Computed values

* GaN, W at an interstitial site, q = +3, S = 1/2, approximate Cs symmetry: HSE spin population summed over all Ga atoms 0.03 electrons, spin population summed over all N atoms 0.12 electrons, spin population summed over all W atoms 0.85 electrons
* ZnGaInO4 (space group P2/m), Zn vacancy, Ga/Zn row ordering, +1 charge state, spin-1/2, near-C1 symmetry: HSE (remark: the state is in doubt) spin population summed over all Ga atoms 0.00 electrons, spin population summed over all In atoms 0.01 electrons, spin population summed over all O atoms 0.98 electrons, spin population summed over all Zn atoms 0.01 electrons